Calculated properties

Compound & Space group & Case & Theory & Remark & Result \\
\hline
CrHf$_4$N$_3$ & P6$_3$/mmc & - & PBEsol+DMFT & - & maximum long-time d-shell magnetic moment in the paramagnetic phase 3.236 μ_B; max. instantaneous d moment 3.591 μ_B \\
monoclinic ruthenium tetraphosphide & - & (010) slab, film 4.7 angstroms in thickness & HSE06 & - & ionization potential 5.77 eV \\
BaNb4O6 & Cmmm & Cl substituting for O (4-fold site), 1 in 18 & r2SCAN+D3(BJ) & doubtful: it includes the strain energy of another functional's geometry & substitution energy E$_{sub}$ 5.76 eV \\
Ga$_2$Zn$_3$Ag$_3$ & C2/m & (010) slab, film 5.1 angstroms in thickness & r2SCAN & - & work function φ 4.12 eV \\
AlGaBaTe$_4$ & P4/nbm & (100) slab, film 4.2 angstroms in thickness & LDA & - & ionization potential 5.22 eV \\
CuAgCo & P2/m & - & r2SCAN & - & a-axis length 4.404 Å; lattice constant b 2.708 Å; lattice parameter c 6.803 Å; D$_{calc}$ 9.525 g/cm3; average distance from each atom to its closest neighbor 2.534 Å; mean nearest-neighbour (NN) distance of copper for a coordination number of 11 2.622 Å \\
Hf2ZrCoNi2Al3 & Amm2 & - & PBEsol & - & bulk elastic modulus 155 GPa \\
Mo$_2$NbTi & Fm-3m & (110) slab, film 8.9 angstroms in thickness & PBEsol & - & work function φ 4.55 eV \\
CoNb & Pnma & (010) slab, film 7.9 angstroms in thickness & PBEsol & - & work function φ 4.58 eV \\
Mg2SiO4 & Cmc21 & Pd substituting for Si, 25% Pd & HSE06 & - & a-axis length 2.808 Å; lattice constant b 9.451 Å; lattice parameter c 9.472 Å; average distance from the dopant site to its 6 nearest neighbors 1.975 Å; relative change in volume per atom 3.865 % \\
Ni$_4$Co$_3$Fe$_2$ & C2/m & (100) slab, film 10.0 angstroms in thickness & r2SCAN+rVV10 & - & magnetic moment 1.61 μB/atom \\
TlBeSbCl$_6$ & P3 & isolated sheet, number of layers: 1 & EV93 & - & hole effective mass (harmonic mean over directions) 2.953 m₀ \\
Zn2SiO4 & I-42d & Pd substituting for Zn, 1 in 12 & PBEsol+DMFT & - & maximum long-time d-shell magnetic moment in the paramagnetic phase 1.724 μ_B; max. instantaneous d moment 1.791 μ_B \\
MgAgAs-type PtTiGe & - & Be substitutional on Pt ($\mathrm{Be_{Pt}}$), 1 of 8 replaced & r2SCAN & - & substitution energy E$_{sub}$ 3.88 eV \\
Pd$_3$Zr & I4/mmm & neutral Zr-on-Pd antisite defect ($\mathrm{Zr_{Pd}}$) (site 2 of 2), 32-atom supercell & r2SCAN & - & D(E) averaged from about 0.4 eV below to about 0.4 eV above E$_F$ 0.419 states/eV per atom \\
MnNiCo$_6$B$_4$ & Amm2 & - & r2SCAN & - & mean nearest-neighbour (NN) distance of nickel for a coordination number of 15 2.454 Å \\